Calculated properties

r2SCAN+rVV10 gives zincblende GaN with 16.7% Sc cation substitution (fully relaxed, single Ga40Sc8N48 SQS) an effective coordination number around Ga of 4.0, a mean bond length of gallium atoms of 1.953 Å, an effective coordination number around Sc of 4.0, a mean bond length of scandium atoms of 2.065 Å, an effective coordination number around N of 3.9 and a mean bond length of nitrogen atoms of 1.967 Å. r2SCAN+rVV10 predicts that O-deficient, Ga-doped monoclinic Hf0.5Zr0.5O2 (P21/c), 6.25% of cation sites holding Ga and 1.56% of O sites empty for charge neutrality (coherent with the (001) plane of the polar phase at -2% biaxial strain, in its own most stable orientation, one SQS supercell (Hf15Zr15Ga2O63)) has an effective coordination number around Ga of 5.3, a mean bond length of gallium atoms of 1.984 Å, an effective coordination number around Hf of 6.6, a mean bond length of hafnium atoms of 2.108 Å, an effective coordination number around Zr of 6.5 and a mean bond length of zirconium atoms of 2.115 Å. r2SCAN+rVV10 predicts that layered hexagonal Al0.83Sc0.17N alloyed with Ga (50% of the cation sublattice), flat layers imposed (fully relaxed, single Ga24Al16Sc8N48 SQS) has an effective coordination number around Ga of 4.1, a mean bond length of gallium atoms of 1.982 Å, an effective coordination number around Al of 4.3, a mean bond length of aluminum atoms of 1.957 Å, an effective coordination number around Sc of 4.7 and a mean bond length of scandium atoms of 2.107 Å. r2SCAN+rVV10 gives layered hexagonal GaN alloyed with Sc (50% of the cation sublattice), flat layers imposed (fully relaxed, single Ga24Sc24N48 SQS) an effective coordination number around Ga of 4.2, a mean bond length of gallium atoms of 2.022 Å, an effective coordination number around Sc of 4.8, a mean bond length of scandium atoms of 2.137 Å, an effective coordination number around N of 4.5 and a mean bond length of nitrogen atoms of 2.077 Å. r2SCAN+rVV10 predicts that layered hexagonal GaN alloyed with Gd (16.7% of the cation sublattice), flat layers imposed (on a wurtzite-phase (0001) template at 0% epitaxial strain, single quasirandom Ga40Gd8N48 supercell) has an effective coordination number around Ga of 3.2, a mean bond length of gallium atoms of 1.870 Å, an effective coordination number around Gd of 4.1, a mean bond length of gadolinium atoms of 2.222 Å, an effective coordination number around N of 2.8 and a mean bond length of nitrogen atoms of 1.883 Å. r2SCAN+rVV10 predicts that layered hexagonal Ga0.75Sc0.25N alloyed with Lu (4.17% of the cation sublattice), flat layers imposed (fully relaxed, single Ga34Sc12Lu2N48 SQS) has an effective coordination number around Ga of 3.9, a mean bond length of gallium atoms of 1.991 Å, an effective coordination number around Sc of 4.6, a mean bond length of scandium atoms of 2.123 Å, an effective coordination number around Lu of 4.7 and a mean bond length of lutetium atoms of 2.188 Å.